DFT results

TASK predicts that O-site N near the boundary between SiO₂ and polar-face 4H-SiC (0.9 Å inside the amorphous SiO₂ layer from interface 1, which it forms with the Si face ((0001)) of 4H-SiC, at a site with 2 bonds to Si) (remark: one site in one model; one charge is only metastable; its rebonding leaves an atom further out short of a bond; not converged with the cell's size; the same calculation in HSE06 missed its lab check) has a transition level above valence band of 4H-SiC (+2/+1) of -0.53 eV.